Computed values

[r2SCAN] bismuth sulfide Bi3S4 [R-3m], (0001) facet: surface energy σ = 0.04 J m⁻²
[r2SCAN] technetium nitride Tc3N2 [R-3m], (01-15) facet: surface energy σ = 2.31 J m⁻²
[r²SCAN+rVV10] ordered Mg0.5Zn0.5Se [Pmn21], (1 2 2) facet: surface energy σ = 0.59 J m⁻²
[r2SCAN] Sr2Br3F13 [P-1], (0 1 -1) facet: surface energy σ = 0.20 J m⁻²